Relaxed structures from a DFT study of interstitial O near the interface of Al2O3 on 4H-SiC(0001)

They can include metastable forms and reference structures, such as a clean host or a free molecule. Learned potentials proposed many of the starting structures, and made any amorphous part.

A periodic cell (Al50C75H4O82Si75, charge +1, net moment 1 μB), relaxed in HSE06:
286
Lattice="11.0974 0 0 -0.4268 11.0892 0 0.2194 0.2714 24.2736" pbc="T T T"
C 8.211 0.807 0.11
C 7.311 3.75 0.211
C 4.313 4.479 0.175
C 6.482 6.662 0.224
C 0.428 8.135 0.228
C 8.631 8.845 0.23
C 5.579 9.64 0.192
C 5.179 1.53 0.315
C 10.298 3.233 0.273
C 3.422 7.542 0.291
C 2.556 10.51 0.257
C 2.293 2.431 0.392
C 1.305 5.252 0.393
C 9.436 6.012 0.436
Si 6.484 0.277 0.812
Si 8.616 2.556 0.807
Si 4.745 6.217 0.777
Si 6.854 8.389 0.826
Si 8.906 10.597 0.829
Si 0.526 2.153 0.884
Si 5.612 3.288 0.853
Si 7.723 5.455 0.909
Si 1.714 7.002 0.903
Si 3.916 9.229 0.917
Si 0.931 9.764 0.903
Si 3.492 1.1 0.993
Si 2.692 4.126 1.018
Si 9.897 7.693 1.012
Si 10.696 4.837 1.091
C 6.473 0.311 2.723
C 0.491 1.817 2.725
C 8.598 2.536 2.724
C 4.735 6.242 2.714
C 6.896 8.445 2.728
C 9.036 10.665 2.706
C 3.478 1.071 2.828
C 5.603 3.282 2.753
C 7.729 5.48 2.792
C 1.754 6.98 2.799
C 3.886 9.224 2.785
C 0.905 9.935 2.76
C 2.627 4.048 2.858
C 10.719 4.773 2.91
C 9.875 7.713 2.858
Si 1.761 0.573 3.398
Si 9.866 1.316 3.365
Si 6.892 2.043 3.371
Si 3.917 2.805 3.444
Si 8.996 4.25 3.443
Si 6.016 5.01 3.397
Si 3.053 5.778 3.44
Si 8.154 7.209 3.422
Si 5.178 7.96 3.376
Si 2.193 8.701 3.427
Si 10.296 9.441 3.42
Si 7.31 10.169 3.375
Si 4.347 10.925 3.422
Si 0.916 3.542 3.465
Si 0.064 6.5 3.491
C 1.758 0.569 5.285
C 9.875 1.309 5.266
C 6.885 2.043 5.271
C 3.905 2.791 5.318
C 0.914 3.519 5.33
C 9.008 4.257 5.32
C 6.021 5.01 5.29
C 3.047 5.758 5.321
C 8.158 7.221 5.304
C 5.176 7.963 5.276
C 2.189 8.704 5.309
C 10.3 9.452 5.298
C 7.317 10.176 5.268
C 4.331 10.921 5.3
C 0.061 6.489 5.352
Si 6.465 0.319 5.914
Si 3.471 1.061 5.924
Si 0.482 1.792 5.93
Si 8.584 2.532 5.922
Si 5.616 3.283 5.924
Si 2.625 4.025 5.945
Si 7.729 5.497 5.932
Si 4.754 6.244 5.936
Si 9.866 7.724 5.937
Si 6.88 8.454 5.921
Si 3.902 9.195 5.931
Si 0.91 9.934 5.931
Si 9.017 10.678 5.916
Si 10.721 4.755 5.95
Si 1.768 6.98 5.96
C 6.453 0.312 7.793
C 3.468 1.059 7.801
C 0.486 1.789 7.809
C 8.58 2.531 7.806
C 5.619 3.285 7.805
C 2.622 4.018 7.823
C 10.725 4.75 7.825
C 7.741 5.502 7.806
C 4.755 6.241 7.817
C 1.766 6.968 7.835
C 9.869 7.725 7.806
C 6.876 8.455 7.802
C 3.895 9.193 7.818
C 0.914 9.922 7.809
C 9.013 10.677 7.795
Si 8.147 0.805 8.437
Si 5.182 1.555 8.421
Si 2.197 2.291 8.445
Si 10.29 3.015 8.432
Si 4.335 4.512 8.443
Si 9.445 6.002 8.446
Si 8.582 8.95 8.437
Si 10.729 11.148 8.433
Si 7.321 3.792 8.456
Si 1.336 5.24 8.465
Si 6.466 6.727 8.456
Si 3.472 7.467 8.461
Si 0.479 8.196 8.454
Si 5.603 9.681 8.459
Si 2.615 10.43 8.453
C 8.124 0.796 10.328
C 5.181 1.566 10.289
C 10.277 2.998 10.305
C 4.335 4.503 10.333
C 9.462 6.015 10.313
C 6.47 6.721 10.333
C 0.487 8.18 10.342
C 8.576 8.953 10.309
C 10.733 11.131 10.313
C 2.203 2.295 10.351
C 7.331 3.811 10.368
C 1.332 5.219 10.366
C 3.461 7.46 10.352
C 5.592 9.674 10.36
C 2.613 10.439 10.352
Si 0.479 1.776 10.896
Si 8.564 2.515 10.893
Si 5.629 3.279 10.916
Si 2.632 4.017 10.944
Si 10.689 4.735 10.939
Si 4.77 6.236 10.943
Si 9.003 10.669 10.902
Si 6.409 0.313 10.974
Si 3.493 1.08 10.954
Si 7.788 5.561 11.029
Si 1.756 6.937 10.965
Si 9.86 7.738 10.955
Si 6.878 8.438 10.992
Si 3.884 9.184 10.954
Si 0.911 9.896 10.954
H 0.501 1.733 12.371
H 4.744 6.206 12.433
O 10.566 4.645 12.518
O 9.079 10.738 12.534
O 6.188 0.384 12.607
O 3.636 1.17 12.629
O 8.454 2.44 12.555
O 5.621 3.196 12.588
O 2.79 4.025 12.624
O 1.831 6.888 12.624
O 9.746 7.907 12.606
O 6.911 8.306 12.588
O 3.772 9.281 12.601
O 0.893 9.695 12.598
O 7.985 5.734 12.652
Al 4.04 2.911 13.544
Al 8.103 7.428 13.542
Al 4.252 10.846 13.473
Al 6.907 2.333 13.729
Al 9.373 4.059 13.662
Al 2.005 8.48 13.671
Al 10.151 9.428 13.685
Al 9.563 1.028 13.756
Al 2.551 5.399 13.938
O 10.334 2.59 14.156
O 10.46 11.097 14.425
O 7.956 1.016 14.6
O 5.13 1.933 14.629
O 7.739 3.752 14.565
O 8.689 8.897 14.61
O 2.716 10.114 14.597
O 3.929 4.375 14.731
O 2.869 7.06 14.722
O 0.475 8.776 14.771
O 2.011 1.621 14.912
Al 1.076 10.998 14.868
O 1.267 4.514 14.964
O 9.77 5.199 15.041
Al 0.71 2.763 15.081
O 5.139 10.461 15.133
O 7.633 6.806 15.226
Al 7.961 5.119 15.683
Al 6.674 11.171 15.771
Al 0.138 5.46 15.971
Al 3.815 9.594 16.054
Al 4.721 1.355 16.238
Al 8.147 8.362 16.209
Al 4.424 4.364 16.42
Al 2.83 7.137 16.478
O 0.964 6.868 16.606
Al 0.368 8.595 16.597
O 0.578 10.638 16.629
O 10.961 2.364 16.673
O 6.203 4.348 16.753
O 4.522 7.984 16.812
O 6.381 1.359 16.894
O 2.306 8.856 16.851
O 7.355 10.001 16.89
O 3.463 11.094 17.03
O 4.019 2.745 17.138
O 9.698 8.447 17.138
O 8.857 5.004 17.289
O 3.234 5.508 17.272
Al 0.241 0.9 17.558
O 0.326 4.688 17.635
Al 6.845 2.929 17.672
O 7.28 7.408 17.697
Al 10.022 3.544 17.763
Al 1.921 10.41 17.85
O 8.519 2.577 18.075
Al 5.624 7.761 18.183
Al 8.589 6.389 18.339
O 1.829 1.059 18.411
Al 1.859 5.136 18.414
Al 3.253 2.087 18.584
O 0.566 9.004 18.617
O 9.706 11.247 18.622
Al 7.097 10.298 18.664
O 5.524 9.462 18.886
Al 9.88 8.943 18.966
O 2.338 3.518 19.23
O 10.569 2.675 19.317
O 6.145 3.419 19.346
Al 9.143 1.459 19.41
O 9.796 7.136 19.372
O 2.67 9.968 19.358
O 4.577 1.157 19.496
O 5.364 6.434 19.503
O 7.368 0.787 19.573
O 8.155 9.257 19.558
O 8.115 5.409 19.742
O 1.69 6.406 19.686
Al 4.283 10.437 19.676
Al 1.779 8.367 19.81
Al 6.451 5.069 19.936
Al 0.968 2.834 20.17
Al 5.922 2.012 20.435
O 3.384 8.107 20.597
Al 9.409 6.226 20.89
O 10.144 9.525 20.884
Al 4.434 6.869 21.024
O 1.456 1.334 21.128
O 9.645 1.063 21.233
O 0.694 4.178 21.257
Al 10.724 11.192 21.299
Al 1.507 5.819 21.437
Al 8.435 9.094 21.352
O 1.35 9.011 21.483
O 4.477 10.311 21.453
O 4.43 2.552 21.609
O 3.429 5.475 21.607
O 8.197 7.311 21.59
O 10.977 6.795 21.743
O 7.215 2.307 21.786
O 6.406 5.1 21.783
O 5.697 7.851 21.876
O 9.223 4.675 22.017
Al 2.996 9.305 22.015
O 7.246 10.314 21.965
Al 2.993 1.47 22.14
Al 8.249 0.898 22.356
Al 7.646 3.931 22.514
Al -0.063 8.553 22.52
Al 5.716 9.569 22.5
Al 3.99 4.089 22.613
Al 6.862 6.749 22.562
Al 10.825 4.327 22.769
O -0.149 10.517 22.937
O 2.692 10.974 23.047
O 9.18 8.88 23.13
O 2.668 2.855 23.212
O 3.521 8.104 23.165
O 1.25 5.313 23.259
H 5.373 1.798 23.495
H 9.726 6.341 23.623
O 0.479 1.258 24.008
C -0.161 11.059 24.163

A periodic cell (Al50C75H4O82Si75), relaxed in HSE06:
286
Lattice="11.0974 0 0 -0.4268 11.0892 0 0.2194 0.2714 24.2736" pbc="T T T"
C 8.151 0.756 0.151
C 7.306 3.708 0.219
C 4.258 4.404 0.182
C 6.477 6.622 0.232
C 0.422 8.153 0.207
C 5.568 9.587 0.209
C 0.07 0.037 0.309
C 5.16 1.474 0.313
C 1.266 5.178 0.345
C 3.415 7.469 0.285
C 8.674 8.886 0.255
C 2.569 10.403 0.342
C 2.21 2.268 0.356
C 10.272 2.95 0.4
C 9.444 5.929 0.418
Si 6.461 0.223 0.82
Si 5.586 3.231 0.834
Si 4.726 6.149 0.771
Si 6.881 8.365 0.8
Si 8.526 2.455 0.895
Si 7.712 5.407 0.913
Si 1.692 6.957 0.869
Si 3.911 9.15 0.933
Si 0.865 9.816 0.931
Si 8.981 10.645 0.856
Si 3.499 1.016 1.001
Si 0.464 1.762 0.994
Si 2.62 4.007 0.983
Si 9.899 7.655 0.987
Si 10.693 4.698 1.054
C 6.45 0.26 2.741
C 4.724 6.187 2.712
C 6.898 8.402 2.721
C 3.46 1.016 2.844
C 0.492 1.748 2.844
C 8.563 2.477 2.791
C 5.586 3.23 2.752
C 2.598 3.981 2.837
C 7.719 5.433 2.798
C 1.734 6.921 2.777
C 9.866 7.664 2.844
C 3.877 9.159 2.801
C 0.894 9.876 2.806
C 9.02 10.635 2.757
C 10.7 4.692 2.886
Si 9.849 1.26 3.429
Si 6.858 1.988 3.4
Si 3.898 2.752 3.439
Si 6.002 4.956 3.393
Si 3.035 5.716 3.415
Si 8.146 7.165 3.415
Si 5.177 7.907 3.37
Si 2.175 8.641 3.427
Si 10.281 9.397 3.434
Si 7.304 10.127 3.383
Si 4.332 10.867 3.431
Si 1.757 0.504 3.456
Si 0.902 3.477 3.479
Si 8.976 4.198 3.452
Si 0.046 6.436 3.465
C 1.754 0.515 5.331
C 9.859 1.266 5.316
C 6.862 1.996 5.298
C 3.889 2.745 5.322
C 0.902 3.478 5.347
C 8.997 4.213 5.332
C 6.01 4.962 5.292
C 3.035 5.706 5.308
C 0.046 6.437 5.339
C 8.148 7.177 5.305
C 5.17 7.914 5.277
C 2.178 8.648 5.314
C 10.286 9.403 5.316
C 7.302 10.131 5.283
C 4.317 10.871 5.313
Si 6.449 0.27 5.927
Si 3.464 1.015 5.94
Si 8.566 2.491 5.941
Si 5.599 3.24 5.932
Si 2.612 3.98 5.947
Si 7.717 5.455 5.932
Si 4.742 6.197 5.929
Si 9.855 7.675 5.936
Si 6.87 8.409 5.925
Si 3.89 9.143 5.931
Si 0.9 9.879 5.946
Si 9.001 10.629 5.933
Si 0.473 1.75 5.951
Si 10.709 4.711 5.956
Si 1.755 6.927 5.951
C 6.442 0.271 7.807
C 3.462 1.022 7.816
C 0.478 1.753 7.828
C 8.566 2.496 7.824
C 5.606 3.248 7.814
C 2.613 3.98 7.828
C 10.713 4.713 7.833
C 7.729 5.465 7.81
C 4.744 6.201 7.817
C 1.755 6.925 7.831
C 9.86 7.683 7.809
C 6.867 8.414 7.81
C 3.885 9.15 7.821
C 0.905 9.878 7.823
C 9.002 10.636 7.812
Si 8.136 0.767 8.448
Si 5.175 1.519 8.431
Si 10.279 2.98 8.443
Si 4.324 4.475 8.447
Si 9.434 5.965 8.449
Si 8.573 8.91 8.445
Si 10.72 11.109 8.44
Si 2.19 2.255 8.455
Si 7.308 3.758 8.464
Si 1.327 5.202 8.466
Si 6.455 6.689 8.459
Si 3.461 7.427 8.46
Si 0.47 8.152 8.457
Si 5.592 9.639 8.465
Si 2.608 10.39 8.457
C 8.114 0.766 10.338
C 5.175 1.536 10.297
C 10.268 2.97 10.318
C 4.326 4.472 10.337
C 9.454 5.988 10.316
C 6.462 6.688 10.341
C 0.481 8.145 10.345
C 8.569 8.923 10.319
C 10.726 11.1 10.317
C 2.196 2.264 10.36
C 7.32 3.785 10.375
C 1.326 5.189 10.366
C 3.452 7.426 10.353
C 5.58 9.636 10.365
C 2.608 10.408 10.356
Si 0.471 1.745 10.901
Si 8.552 2.49 10.9
Si 5.62 3.251 10.925
Si 10.685 4.712 10.94
Si 4.76 6.204 10.945
Si 0.905 9.865 10.947
Si 8.996 10.643 10.91
Si 6.399 0.277 10.979
Si 3.489 1.051 10.959
Si 2.624 3.989 10.951
Si 7.785 5.533 11.038
Si 1.75 6.904 10.971
Si 9.855 7.71 10.963
Si 6.87 8.407 10.996
Si 3.872 9.15 10.96
H 0.493 1.702 12.375
H 4.73 6.179 12.436
O 10.578 4.659 12.52
O 9.085 10.74 12.54
O 6.17 0.323 12.602
O 3.634 1.146 12.63
O 8.441 2.436 12.557
O 5.608 3.185 12.593
O 2.776 4.013 12.627
O 1.84 6.864 12.632
O 9.753 7.899 12.612
O 6.909 8.281 12.592
O 3.741 9.246 12.611
O 0.886 9.671 12.588
O 8.004 5.716 12.661
Al 8.125 7.443 13.549
Al 4.246 10.825 13.474
Al 4.002 2.9 13.564
Al 9.573 1.059 13.742
Al 9.369 4.114 13.667
Al 2.018 8.501 13.671
Al 10.185 9.453 13.683
Al 6.912 2.383 13.751
Al 2.562 5.442 13.923
O 10.335 2.63 14.14
O 10.505 11.143 14.391
O 7.962 1.044 14.586
O 5.138 1.962 14.631
O 7.753 3.789 14.572
O 8.706 8.935 14.595
O 2.721 10.17 14.589
O 3.935 4.409 14.717
O 2.886 7.11 14.719
O 2.056 1.726 14.841
O 0.484 8.788 14.773
O 1.271 4.584 14.945
Al 1.114 11.099 14.865
Al 0.722 2.836 15.044
O 9.775 5.236 15.05
O 5.156 10.466 15.119
O 7.646 6.846 15.228
Al 7.943 5.159 15.714
Al 6.673 11.211 15.759
Al 0.149 5.525 15.966
Al 3.828 9.65 16.063
Al 8.148 8.43 16.197
Al 4.74 1.425 16.251
Al 4.454 4.425 16.399
Al 2.849 7.197 16.477
O 11.013 2.43 16.636
O 0.983 6.925 16.615
Al 0.394 8.657 16.596
O 0.623 10.741 16.61
O 6.249 4.41 16.693
O 4.529 8.046 16.821
O 2.316 8.92 16.845
O 6.404 1.416 16.862
O 7.367 10.054 16.877
O 3.484 11.159 17.013
O 4.07 2.818 17.148
O 9.712 8.512 17.125
O 3.263 5.566 17.244
O 8.886 5.108 17.308
Al 0.285 0.995 17.574
Al 6.885 2.982 17.643
O 0.349 4.747 17.624
Al 10.049 3.607 17.726
O 7.281 7.52 17.684
Al 1.949 10.491 17.856
O 8.567 2.626 17.983
Al 5.621 7.839 18.205
Al 8.641 6.552 18.307
O 1.884 1.149 18.405
Al 1.885 5.21 18.392
Al 3.322 2.17 18.62
O 0.592 9.13 18.61
O 9.735 11.246 18.563
Al 7.098 10.351 18.656
Al 9.898 9.146 18.934
O 5.526 9.535 18.907
O 10.602 2.66 19.231
O 2.382 3.597 19.185
Al 9.132 1.476 19.344
O 6.263 3.536 19.275
O 2.726 10.039 19.349
O 9.82 7.319 19.377
O 7.406 0.844 19.471
O 4.637 1.269 19.525
O 5.35 6.516 19.508
O 1.729 6.527 19.617
O 8.192 9.372 19.591
O 8.093 5.646 19.716
Al 4.319 10.556 19.737
Al 1.807 8.477 19.806
Al 6.466 5.171 19.939
Al 1.001 2.883 20.079
Al 5.906 2.242 20.476
O 3.374 8.156 20.63
Al 9.365 6.402 20.853
O 1.313 1.368 21.032
O 0.709 4.343 21.013
O 10.196 9.679 20.97
Al 4.449 6.938 21.062
O 9.53 1.112 21.164
Al 1.591 5.901 21.349
Al 11.011 0.256 21.414
Al 8.478 9.259 21.387
O 4.735 3.021 21.507
O 1.358 9.086 21.521
O 4.483 10.33 21.492
O 3.409 5.567 21.628
O 11.008 6.821 21.721
O 8.278 7.506 21.717
O 7.288 2.402 21.759
O 6.486 5.239 21.775
O 9.159 4.891 21.93
O 5.731 7.916 21.878
O 7.236 10.405 21.988
Al 3.025 9.314 22.058
Al 8.23 1.001 22.394
Al 7.665 4.007 22.505
Al 10.805 4.513 22.454
Al -0.023 8.507 22.511
Al 5.736 9.623 22.513
Al 2.102 1.157 22.606
Al 3.975 4.104 22.572
Al 6.904 6.828 22.569
O 0.527 0.414 23.119
O 2.655 2.727 23.148
O 9.38 9.223 23.136
O 2.682 10.861 23.128
O 10.492 3.015 23.235
O 1.215 5.262 23.193
O 3.52 8.042 23.158
H 5.293 1.745 23.493
H 9.675 6.281 23.605

A periodic cell (Al50C75H4O82Si75, charge -1, net moment 1 μB), relaxed in HSE06:
286
Lattice="11.0974 0 0 -0.4268 11.0892 0 0.2194 0.2714 24.2736" pbc="T T T"
C 4.227 4.339 0.039
C 8.106 0.725 0.153
C 7.283 3.67 0.23
C 3.386 7.454 0.249
C 0.37 8.123 0.199
C 5.539 9.568 0.229
C 11.085 0.026 0.322
C 5.103 1.433 0.31
C 2.101 2.107 0.315
C 1.242 5.138 0.292
C 6.45 6.609 0.252
C 8.619 8.846 0.293
C 2.508 10.38 0.306
C 10.249 2.896 0.373
C 9.416 5.878 0.421
Si 4.686 6.093 0.71
Si 6.415 0.198 0.828
Si 5.538 3.199 0.783
Si 2.583 3.861 0.803
Si 1.671 6.925 0.848
Si 6.835 8.337 0.832
Si 8.494 2.413 0.895
Si 7.676 5.374 0.915
Si 3.868 9.131 0.916
Si 0.838 9.781 0.934
Si 8.926 10.608 0.887
Si 3.411 0.988 0.984
Si 9.865 7.618 0.997
Si 0.499 1.705 1.066
Si 10.696 4.666 1.059
C 6.418 0.24 2.747
C 5.548 3.207 2.723
C 2.564 3.936 2.739
C 4.687 6.151 2.676
C 6.861 8.379 2.743
C 3.432 0.98 2.841
C 8.538 2.453 2.791
C 7.69 5.408 2.8
C 1.707 6.896 2.758
C 3.842 9.137 2.79
C 0.857 9.851 2.806
C 8.978 10.611 2.781
C 0.434 1.72 2.893
C 10.679 4.668 2.884
C 9.835 7.635 2.851
Si 6.822 1.973 3.389
Si 3.859 2.728 3.405
Si 8.95 4.176 3.449
Si 5.966 4.929 3.374
Si 3.002 5.663 3.364
Si 8.112 7.14 3.421
Si 5.136 7.874 3.357
Si 2.148 8.614 3.42
Si 10.246 9.373 3.439
Si 7.265 10.104 3.397
Si 4.298 10.846 3.427
Si 1.731 0.48 3.463
Si 9.808 1.236 3.452
Si 0.892 3.452 3.466
Si 0.023 6.414 3.461
C 1.73 0.495 5.335
C 9.825 1.25 5.333
C 6.835 1.984 5.292
C 3.862 2.731 5.303
C 0.885 3.465 5.339
C 8.975 4.199 5.33
C 5.984 4.946 5.28
C 3.009 5.68 5.279
C 0.025 6.422 5.334
C 8.123 7.16 5.311
C 5.141 7.89 5.27
C 2.155 8.629 5.308
C 10.26 9.387 5.319
C 7.273 10.114 5.293
C 4.293 10.852 5.312
Si 6.423 0.258 5.928
Si 3.442 1.002 5.931
Si 0.449 1.737 5.945
Si 8.537 2.479 5.946
Si 5.57 3.228 5.924
Si 2.593 3.965 5.94
Si 7.691 5.438 5.932
Si 4.713 6.175 5.92
Si 1.738 6.906 5.94
Si 9.833 7.659 5.937
Si 6.841 8.392 5.926
Si 3.868 9.125 5.926
Si 0.877 9.86 5.944
Si 8.974 10.613 5.939
Si 10.691 4.697 5.951
C 6.425 0.267 7.807
C 3.446 1.016 7.809
C 0.46 1.747 7.82
C 8.545 2.493 7.829
C 5.586 3.243 7.811
C 2.597 3.973 7.825
C 10.697 4.709 7.827
C 7.709 5.456 7.814
C 4.723 6.189 7.816
C 1.743 6.915 7.825
C 9.843 7.673 7.809
C 6.847 8.407 7.814
C 3.87 9.14 7.816
C 0.889 9.867 7.818
C 8.985 10.626 7.813
Si 8.122 0.76 8.448
Si 5.159 1.517 8.431
Si 2.173 2.249 8.448
Si 10.264 2.978 8.436
Si 8.558 8.903 8.448
Si 2.595 10.381 8.447
Si 10.706 11.103 8.433
Si 7.284 3.753 8.478
Si 4.306 4.465 8.46
Si 1.312 5.196 8.467
Si 9.416 5.958 8.452
Si 6.434 6.682 8.464
Si 3.447 7.422 8.464
Si 0.457 8.142 8.454
Si 5.573 9.637 8.469
C 8.114 0.768 10.334
C 5.164 1.538 10.292
C 2.182 2.262 10.348
C 10.265 2.98 10.306
C 9.442 5.992 10.32
C 6.446 6.694 10.347
C 0.475 8.144 10.341
C 8.564 8.926 10.32
C 2.6 10.403 10.338
C 10.722 11.101 10.306
C 7.304 3.787 10.394
C 4.312 4.468 10.355
C 1.315 5.192 10.368
C 3.446 7.434 10.361
C 5.569 9.649 10.373
Si 3.477 1.043 10.936
Si 0.46 1.748 10.887
Si 8.556 2.495 10.888
Si 10.674 4.719 10.944
Si 0.904 9.866 10.935
Si 8.999 10.647 10.915
Si 6.397 0.294 10.976
Si 5.601 3.243 10.979
Si 2.606 3.982 10.965
Si 4.746 6.203 10.955
Si 1.746 6.907 10.98
Si 9.853 7.716 10.968
Si 6.861 8.42 10.994
Si 3.864 9.164 10.985
Si 7.772 5.545 11.054
H 0.46 1.718 12.364
H 4.715 6.183 12.446
O 8.503 2.422 12.539
O 10.564 4.68 12.527
O 9.14 10.762 12.539
O 6.211 0.396 12.601
O 3.597 1.118 12.589
O 5.604 3.143 12.63
O 2.703 3.993 12.635
O 1.852 6.879 12.639
O 9.778 7.929 12.615
O 6.915 8.335 12.588
O 3.734 9.287 12.633
O 0.907 9.682 12.574
O 7.994 5.777 12.668
Al 8.146 7.528 13.544
Al 4.308 10.96 13.567
Al 9.632 1.111 13.722
Al 6.946 2.354 13.665
Al 3.719 2.73 13.702
Al 9.404 4.163 13.728
Al 2.108 8.569 13.664
Al 10.255 9.512 13.694
Al 2.565 5.465 13.918
O 10.356 2.688 14.206
O 10.59 11.226 14.374
O 8.021 1.053 14.534
O 7.769 3.79 14.528
O 5 1.753 14.608
O 8.761 8.995 14.591
O 2.82 10.27 14.627
O 2.156 1.851 14.673
O 3.851 4.348 14.725
O 2.941 7.149 14.707
O 0.586 8.929 14.801
O 1.241 4.657 14.943
Al 1.186 11.148 14.889
Al 0.779 2.895 15.041
O 9.736 5.326 15.107
O 5.324 10.383 15.094
O 7.626 6.941 15.198
Al 7.803 5.23 15.619
Al 6.772 11.246 15.751
Al 0.142 5.615 15.966
Al 3.98 9.659 16.058
Al 8.188 8.476 16.202
Al 4.915 1.521 16.348
Al 4.433 4.472 16.379
O 6.207 4.524 16.488
Al 2.88 7.247 16.472
O 1.02 7.001 16.574
Al 0.47 8.748 16.647
O 0.173 2.436 16.664
O 0.77 10.876 16.659
O 6.621 1.6 16.752
O 4.579 8.042 16.84
O 2.407 8.995 16.856
O 7.417 10.1 16.913
O 3.741 11.168 17.033
O 9.765 8.614 17.057
O 4.146 2.877 17.175
O 3.241 5.605 17.225
O 8.544 4.905 17.29
Al 7.282 3.269 17.444
O 0.285 4.869 17.64
O 7.28 7.539 17.682
Al 0.474 1.092 17.802
Al 10.325 3.471 17.807
Al 2.169 10.635 17.79
O 8.843 2.542 18.01
Al 8.408 6.35 18.344
Al 5.627 7.827 18.257
O 2.147 1.221 18.42
Al 1.884 5.258 18.412
O 0.579 9.028 18.605
O 9.88 11.196 18.617
Al 3.484 2.32 18.719
Al 7.127 10.361 18.682
Al 9.894 9.042 18.849
O 6.533 3.512 19.006
O 5.56 9.551 18.96
O 10.962 2.511 19.235
O 2.452 3.706 19.187
O 9.683 7.184 19.265
Al 9.3 1.411 19.373
O 2.7 10.127 19.355
O 7.493 0.875 19.482
O 5.319 6.496 19.53
O 4.757 1.293 19.574
O 1.746 6.605 19.6
O 8.253 9.399 19.603
O 7.894 5.587 19.81
Al 1.845 8.518 19.772
Al 4.316 10.548 19.801
Al 6.237 4.961 20.078
Al 6.201 2.227 20.18
Al 1.324 2.901 20.384
O 3.473 8.324 20.552
Al 9.253 6.357 20.816
O 5.113 3.663 20.878
O 0.619 4.446 20.926
Al 4.45 7.047 21.036
O 1.283 1.232 21.108
O 10.218 9.637 21.106
O 9.544 1.097 21.198
Al 1.532 5.982 21.314
Al 8.473 9.271 21.404
O 1.379 8.912 21.524
Al 10.602 11.317 21.503
O 3.357 5.748 21.591
O 4.464 10.416 21.565
O 10.898 6.796 21.692
O 8.274 7.527 21.714
O 7.255 2.403 21.754
O 2.73 2.958 21.848
O 9.116 4.854 21.929
O 6.509 5.318 21.929
O 5.74 7.973 21.887
O 7.214 10.415 21.981
Al 2.982 9.402 22.07
Al 3.994 4.167 22.18
Al 8.205 1 22.383
Al 10.778 4.581 22.399
Al 7.617 4.026 22.521
Al -0.085 8.48 22.47
Al 5.711 9.651 22.534
Al 6.904 6.887 22.594
Al 2.117 1.524 22.74
O 3.527 8.114 23.144
O 2.561 10.914 23.132
O 0.446 0.492 23.223
O 1.162 5.321 23.154
O 9.309 9.209 23.194
O 10.541 3.073 23.253
H 5.243 1.665 23.488
H 9.647 6.246 23.609
